{"compound": "OsRuZr2", "space_group": "Fm-3m, #225", "method": "r2SCAN meta-GGA", "equilibrium crystal shape (ECS) elongation": 1, "flatness of the equilibrium crystal shape": 1, "Wulff area fraction of the main facet family [%]": 50, "area-averaged γ of the equilibrium crystal shape (ECS) [J/m^2]": 2.494, "formation energy at a particle size of 5 nm [eV/atom]": -0.342, "Wulff crystal sphericity": 0.96}
{"compound": "ordered CdSe0.5S0.5", "space_group": "P-4m2, #115", "method": "r2SCAN+rVV10", "equilibrium crystal shape (ECS) elongation": 1, "flatness of the equilibrium crystal shape": 1.01, "Wulff area fraction of the main facet family [%]": 64, "area-averaged γ of the equilibrium crystal shape (ECS) [J/m^2]": 0.52, "formation energy at a particle size of 5 nm [eV/atom]": -0.635, "Wulff crystal sphericity": 0.92}
{"compound": "FeNiO5P", "space_group": "Pnma, #62", "method": "r2SCAN+U+rVV10", "equilibrium crystal shape (ECS) elongation": 1.06, "flatness of the equilibrium crystal shape": 1.39, "Wulff area fraction of the main facet family [%]": 25, "area-averaged γ of the equilibrium crystal shape (ECS) [J/m^2]": 1.32, "formation energy at a particle size of 5 nm [eV/atom]": -1.873, "Wulff crystal sphericity": 0.90}
{"compound": "OsSbTe", "space_group": "P2_1/c, #14", "method": "r2SCAN+rVV10", "equilibrium crystal shape (ECS) elongation": 1, "flatness of the equilibrium crystal shape": 1.01, "Wulff area fraction of the main facet family [%]": 20, "area-averaged γ of the equilibrium crystal shape (ECS) [J/m^2]": 1.44, "formation energy at a particle size of 5 nm [eV/atom]": 0.120, "Wulff crystal sphericity": 0.94}
{"compound": "GaSbTe2", "space_group": "R3m, #160", "method": "r2SCAN+rVV10", "equilibrium crystal shape (ECS) elongation": 1}
{"compound": "N5Y4Zr", "space_group": "Immm, #71", "method": "r2SCAN meta-GGA", "equilibrium crystal shape (ECS) elongation": 1.01, "flatness of the equilibrium crystal shape": 1.018, "area-averaged γ of the equilibrium crystal shape (ECS) [J/m^2]": 1.20, "formation energy at a particle size of 5 nm [eV/atom]": -1.805, "Wulff crystal sphericity": 0.81}
{"compound": "PdSnY", "space_group": "Pnma, #62", "method": "r2SCAN+rVV10", "equilibrium crystal shape (ECS) elongation": 1.01, "flatness of the equilibrium crystal shape": 1.127, "Wulff area fraction of the main facet family [%]": 28, "area-averaged γ of the equilibrium crystal shape (ECS) [J/m^2]": 1.39, "formation energy at a particle size of 5 nm [eV/atom]": -0.772, "Wulff crystal sphericity": 0.95}
{"compound": "AlMgSc3", "space_group": "Cmcm, #63", "method": "r2SCAN+rVV10", "equilibrium crystal shape (ECS) elongation": 1.02, "flatness of the equilibrium crystal shape": 1.01, "area-averaged γ of the equilibrium crystal shape (ECS) [J/m^2]": 1.437, "formation energy at a particle size of 5 nm [eV/atom]": 0.015, "Wulff crystal sphericity": 0.95}
{"compound": "layered perovskite MoO4Sr2", "space_group": "I4/mmm, #139", "method": "r2SCAN meta-GGA", "equilibrium crystal shape (ECS) elongation": 1, "flatness of the equilibrium crystal shape": 1.18, "Wulff area fraction of the main facet family [%]": 33, "area-averaged γ of the equilibrium crystal shape (ECS) [J/m^2]": 1.074, "formation energy at a particle size of 5 nm [eV/atom]": -2.621, "Wulff crystal sphericity": 0.91}
{"compound": "HfNbGaC", "space_group": "P-3m1", "method": "r2SCAN meta-GGA", "equilibrium crystal shape (ECS) elongation": 1.21, "flatness of the equilibrium crystal shape": 1, "Wulff area fraction of the main facet family [%]": 42, "area-averaged γ of the equilibrium crystal shape (ECS) [J/m^2]": 2.18, "formation energy at a particle size of 5 nm [eV/atom]": -0.453, "Wulff crystal sphericity": 0.94}
{"compound": "GeLa5Se4", "space_group": "I4/m, #87", "method": "r2SCAN meta-GGA", "equilibrium crystal shape (ECS) elongation": 1, "flatness of the equilibrium crystal shape": 1.014, "area-averaged γ of the equilibrium crystal shape (ECS) [J/m^2]": 0.62, "formation energy at a particle size of 5 nm [eV/atom]": -1.902, "Wulff crystal sphericity": 0.82}
{"compound": "Hg2Se3Zn", "space_group": "Cc, #9", "method": "r2SCAN+rVV10", "equilibrium crystal shape (ECS) elongation": 1.01, "flatness of the equilibrium crystal shape": 1.01, "Wulff area fraction of the main facet family [%]": 33, "area-averaged γ of the equilibrium crystal shape (ECS) [J/m^2]": 0.377, "formation energy at a particle size of 5 nm [eV/atom]": -0.340, "Wulff crystal sphericity": 0.90}
{"compound": "Sc2InC", "space_group": "P63/mmc", "method": "r2SCAN meta-GGA", "equilibrium crystal shape (ECS) elongation": 1.2, "flatness of the equilibrium crystal shape": 1, "Wulff area fraction of the main facet family [%]": 40, "area-averaged γ of the equilibrium crystal shape (ECS) [J/m^2]": 1.30, "formation energy at a particle size of 5 nm [eV/atom]": -0.483, "Wulff crystal sphericity": 0.92}
{"compound": "BiCo2O6", "space_group": "P-31m, #162", "method": "r2SCAN meta-GGA", "equilibrium crystal shape (ECS) elongation": 1, "flatness of the equilibrium crystal shape": 1.52, "area-averaged γ of the equilibrium crystal shape (ECS) [J/m^2]": 0.87, "formation energy at a particle size of 5 nm [eV/atom]": -1.023, "Wulff crystal sphericity": 0.91}
{"compound": "CsCl-type IrSc", "method": "r2SCAN meta-GGA", "equilibrium crystal shape (ECS) elongation": 1, "flatness of the equilibrium crystal shape": 1, "Wulff area fraction of the main facet family [%]": 54, "area-averaged γ of the equilibrium crystal shape (ECS) [J/m^2]": 2.18, "formation energy at a particle size of 5 nm [eV/atom]": -0.840, "Wulff crystal sphericity": 0.96}
{"compound": "BiSSc2", "space_group": "R-3m, #166", "method": "r2SCAN meta-GGA", "equilibrium crystal shape (ECS) elongation": 1.05, "flatness of the equilibrium crystal shape": 1, "Wulff area fraction of the main facet family [%]": 100, "area-averaged γ of the equilibrium crystal shape (ECS) [J/m^2]": 0.45, "formation energy at a particle size of 5 nm [eV/atom]": -1.301, "Wulff crystal sphericity": 0.81}
{"compound": "BiBrO2Sn", "space_group": "I4mm, #107", "method": "r2SCAN+rVV10", "equilibrium crystal shape (ECS) elongation": 1, "Wulff area fraction of the main facet family [%]": 35}
{"compound": "As4Ga2MgSi", "space_group": "I-42m, #121", "method": "r2SCAN+rVV10", "equilibrium crystal shape (ECS) elongation": 1, "flatness of the equilibrium crystal shape": 1.034, "Wulff area fraction of the main facet family [%]": 62, "area-averaged γ of the equilibrium crystal shape (ECS) [J/m^2]": 0.85, "formation energy at a particle size of 5 nm [eV/atom]": -0.251, "Wulff crystal sphericity": 0.92}
{"compound": "tetragonal SiS2", "space_group": "I-42d", "method": "r2SCAN+rVV10", "remark": "with most of the surface rearranged", "equilibrium crystal shape (ECS) elongation": 1.14, "flatness of the equilibrium crystal shape": 1, "Wulff area fraction of the main facet family [%]": 54, "area-averaged γ of the equilibrium crystal shape (ECS) [J/m^2]": 0.821, "formation energy at a particle size of 5 nm [eV/atom]": -0.605, "Wulff crystal sphericity": 0.94}
{"compound": "Mg2NiO3", "space_group": "C2/m, #12", "method": "r2SCAN meta-GGA", "equilibrium crystal shape (ECS) elongation": 1, "flatness of the equilibrium crystal shape": 1.005, "Wulff area fraction of the main facet family [%]": 67, "area-averaged γ of the equilibrium crystal shape (ECS) [J/m^2]": 1.11, "formation energy at a particle size of 5 nm [eV/atom]": -2.278, "Wulff crystal sphericity": 0.81}
{"compound": "I3La3N", "space_group": "P2_1/m, #11", "method": "r2SCAN+rVV10", "equilibrium crystal shape (ECS) elongation": 1.73, "flatness of the equilibrium crystal shape": 1.553, "Wulff area fraction of the main facet family [%]": 48, "area-averaged γ of the equilibrium crystal shape (ECS) [J/m^2]": 0.32, "formation energy at a particle size of 5 nm [eV/atom]": -1.490, "Wulff crystal sphericity": 0.79}
{"compound": "Ba5Bi2Pb", "space_group": "Cmcm, #63", "method": "r2SCAN meta-GGA", "equilibrium crystal shape (ECS) elongation": 1.03, "flatness of the equilibrium crystal shape": 1.252, "Wulff area fraction of the main facet family [%]": 24, "area-averaged γ of the equilibrium crystal shape (ECS) [J/m^2]": 0.47, "formation energy at a particle size of 5 nm [eV/atom]": -0.838, "Wulff crystal sphericity": 0.96}
{"compound": "Hf3SiC2", "space_group": "P63/mmc", "method": "r2SCAN meta-GGA", "equilibrium crystal shape (ECS) elongation": 1.24, "flatness of the equilibrium crystal shape": 1, "Wulff area fraction of the main facet family [%]": 48.9, "area-averaged γ of the equilibrium crystal shape (ECS) [J/m^2]": 2.29, "formation energy at a particle size of 5 nm [eV/atom]": -0.682, "Wulff crystal sphericity": 0.93}
{"compound": "GeO8Zr3", "space_group": "I-42m, #121", "method": "r2SCAN meta-GGA", "equilibrium crystal shape (ECS) elongation": 1, "flatness of the equilibrium crystal shape": 1.12, "Wulff area fraction of the main facet family [%]": 36, "area-averaged γ of the equilibrium crystal shape (ECS) [J/m^2]": 1.54, "formation energy at a particle size of 5 nm [eV/atom]": -3.137, "Wulff crystal sphericity": 0.958}